At the r2SCAN level, CuAs2O4 in P4_2/mbc (remark: the highest of several in any direction; with HSE06's ε∞) shows a LO phonon frequency at Γ of 777 1/cm.

At the BLYP level, ErPO4 in I41/amd (remark: the highest of several in any direction) shows a LO phonon frequency at Γ of 1120 1/cm.